Calculated properties

According to rev-vdW-DF2, surface-bound TaF5 on aluminum-terminated Al3Ta(110) has a d_min(Ta_ads-Ta_surf) of 2.71 Å, a minimum adsorbate–surface Ta–Al distance of 2.96 Å, a minimum adsorbate–surface F–Al distance of 1.81 Å and a longest intra-adsorbate Ta-F bond length of 2.19 Å.